Computed values

* TiSc2N3 (C2/m), spin-orbit: if heavy: anisotropic Eliashberg theory in r²SCAN T_c (anisotropic Eliashberg, r2SCAN, any SOC correction included) 0.3 K
* Ag5Mg5Sr2 (Pmmm): anisotropic Eliashberg theory in r²SCAN T_c (anisotropic Eliashberg, r2SCAN, any SOC correction included) 0.0 K